Computed values

formula	symmetry	functional	remark	ΔE$_{mix}$ vs. R3 InGa$_{3}$O$_{6}$ and R3 InAl$_{3}$O$_{6}$ [meV/atom]
InAl$_{2}$GaO$_{6}$	#146	LDA	doubtful: it includes the strain energy of another functional's geometry	-3.009